Computed values

Within PET-OMat-S (machine-learned potential), Ta₂AsPO₁₀ [C2, monoclinic] is found to have an enthalpy of mixing ΔH_mix from the C2/c end members TaPO₅ and TaAsO₅ of 4.897 meV atom⁻¹.